bixbyite In2O3 (Ia-3), vacancy of In, charge +1, spin 1, on the In site with 6 O at a mean 2.19 Å, about C1 symmetry by DD-PBE0 on HSE06 geometries (remark: a lower, rearranged state exists; the state is in doubt) -> total spin population on the In atoms -0.02 electrons, total spin population on the O atoms 2.02 electrons